PET-OMat-S (machine-learned potential) predicts that tetragonal Co2FeNi2 in I4/mmm, no. 139 has a ΔHf of 0.01 eV/atom.
GGA-PBE predicts that orthorhombic Hf4Nb2Si8TaTi in Cmmm, no. 65 has a calculated band gap of 0.00 eV.